Calculated properties

Q: What does PBEsol give for the (110) facet of Fe₂CoPtNi₂ in P4mm (3.6 Å thick film)?
A: The work function is 4.9 eV.

Q: What does PBEsol give for the (100) facet of Ba₃Al₂Sn₂ in Immm (11.4 Å thick film)?
A: The work function is 3.2 eV.

Q: What does r2SCAN give for a (101) film of LaY2Sc2 (about 12 Å thick (on the ordered crystal's own axes))?
A: The work function is 3.0 eV.

Task: estimate the PBEsol result for the (001) surface of Ca2Pd6Ga in C2/m (11.7 Å film).
Answer: work function 5.0 eV

Task: estimate the HSE06 result for the (001) facet of Pt₈Te in I4/mmm (7.9 Å thick film).
Answer: work function 5.4 eV

Task: estimate the vdW-DF3-opt2 result for the (010) facet of WMoSiGe₃ in Cm (9.8 Å thick film).
Answer: work function 5.0 eV

Q: What does r2SCAN give for the (010) facet of Zr₃Pt₃ZnAl₂ in Amm2 (12.2 Å thick film)?
A: The work function is 4.0 eV.

Q: What does PBEsol give for the (110) facet of WIr₅Al₄ in P4/mmm (8.2 Å thick film)?
A: The work function is 5.1 eV.

Task: estimate the PBEsol result for a (001) film of Mg3PtPd (about 9 Å thick ({110} on the underlying tetragonal axes), with Li for the outermost Mg).
Answer: work function 3.7 eV

Q: What does r2SCAN give for the (010) facet of In₂Au₂Sn in P2₁/m (9.4 Å thick film)?
A: The work function is 4.4 eV.

Q: What does SOGGA give for a 2D form of Hf₂Zr₂VSe₁₀ in C2/m (2L)?
A: The work function is 5.5 eV.

Q: What does PBEsol give for the (10-10) facet of ordered Hf₀.₅Ti₀.₅N in P-3m1 (6.2 Å thick film)?
A: The work function is 4.0 eV.